First-principles data

r²SCAN run on Au5AgSr6 (Cmmm, No. 65) finished: density of states at the Fermi level = 0.72 per eV per atom
r²SCAN run on Pt2MnHf6 (Amm2, No. 38) finished: density of states at the Fermi level = 0.99 per eV per atom
r²SCAN run on Sn2Rh3Zr2 (R3m, No. 160) finished: density of states at the Fermi level = 0.51 per eV per atom
r²SCAN run on Pt4Y3Ba8O18 (Pm-3m, No. 221) finished: density of states at the Fermi level = 0.41 per eV per atom
r²SCAN run on V5Fe5Si6 (Amm2) finished: density of states at the Fermi level = 0.54 per eV per atom
r²SCAN run on NiEu2H6 (I4/mmm, No. 139) finished: density of states at the Fermi level = 0.56 per eV per atom
r²SCAN run on IrFe (I4_1/amd, No. 141) finished: density of states at the Fermi level = 0.69 per eV per atom
r²SCAN run on In3MnY8 (P6_3mc, No. 186) finished: density of states at the Fermi level = 0.48 per eV per atom